Calculated properties

With PET-MAD-S 1.6+D3(BJ) (machine-learned potential), we obtain for AlNbO4 (space group P2/c) (+2% (100) biaxial strain) a total energy per atom referenced to zero strain of 7.518 meV per atom and an avg. in-plane stress (+ = tension) of 6.077 GPa.

With PET-MAD-S 1.6 (machine-learned potential), we obtain for ZnO (space group P63mc) (-1% (11-20) biaxial strain) a total energy per atom referenced to zero strain of 1.266 meV per atom and an avg. in-plane stress (+ = tension) of -1.724 GPa.